Simulation summary

Crystal	Space group	Case	Method	Result
tetragonal Fe2Ge2Nd(104)	I4/mmm, No. 139	-	r2SCAN meta-GGA	surface formation energy 1.30 J/m2
orthorhombic CrO3Y	Pnma, No. 62	-	HSE06 hybrid DFT	computed smallest direct band-gap energy Eg,dir 4.51 eV; computed energy gap including spin-orbit interaction 4.42 eV
Mg2ZnS3	Cc	-	r2SCAN meta-GGA	bulk modulus B0 65 GPa
hexagonal Ni3Si(30-31)	P63/mmc, No. 194	no spin	r2SCAN meta-GGA	surface formation energy 2.23 J/m2
cubic CoSSe	P213, No. 198	-	r2SCAN meta-GGA	volume 15.5 Å³ per atom
Co2Zn11	I-43m	-	r2SCAN meta-GGA	mass per unit volume 8.06 g/cc; ΔE vs. competing phases -5 meV/atom; E_coh 2.04 eV per atom; density of states at the Fermi energy 0.26 per eV per atom
trirutile O6Sb2Zn(110)	-	-	r2SCAN meta-GGA	surface formation energy 1.25 J/m2
orthorhombic AuCa	Cmcm, No. 63	-	r2SCAN meta-GGA	net magnetic moment μ 0.00 Bohr magnetons per atom
rhombohedral O3TiV	R3c, No. 161	-	r2SCAN meta-GGA	max. atomic moment 1.76 Bohr magnetons; Js 0.00 T; energy of the lowest non-ferromagnetic order relative to the ferromagnetic state -116 meV per magnetic atom
B1 OSr	-	-	AFQMC on cohesion (against r2SCAN)	auxiliary-field quantum Monte Carlo correction to the cohesive energy -0.08 eV per atom
tetragonal HgS4SnTl2	I-42m, No. 121	-	AFQMC on cohesion (against r2SCAN)	auxiliary-field quantum Monte Carlo correction to the cohesive energy 0.14 eV per atom
tetragonal FeNb4P(100)	P4/mcc, No. 124	no spin	DFT (PBEsol)	surface formation energy 2.28 J/m2